At the HSE06-D3//r2SCAN+rVV10 level, N2 adsorbed on Cl-terminated Si(111), with one Cl on each top Si atom (associative (non-dissociative) adsorption at 0.87 nm⁻²) (remark: not checked against measurements) shows an adsorption energy (negative if bound) of -0.10 eV.